Simulation summary

When the etch step (*O)3Si(OH) + H2O(g) + H2O(g) → (*O)2Si(OH)2 + *OH + H2O(g) (H2O breaking the Si-O back bond, with a second H2O as the proton's relay) on a-SiO2 slab carrying 1.4 free OH per nm² of surface (at the Si that starts bonded to O at 1.62, O at 1.63, O at 1.65 and O at 1.66 Å, whose 1.66 Å bond breaks, 1.45 nm² cell) is calculated with RPBE//r2SCAN+rVV10 (remark: r2SCAN+rVV10 missed its lab check on barriers; one patch of a glass that a learned potential made; one site of one small amorphous model; the barrier may be largely the molecule's release from another site; the surface is metastable, as it has a lower form), the activation energy from the adsorbed state is 0.61 eV, the transition-state energy relative to the separated reactants is 0.12 eV, the reverse barrier from the adsorbed products is 1.18 eV and the overall reaction barrier, taken as the greatest climb from any state to a later one on the energy profile including desorption is 0.61 eV.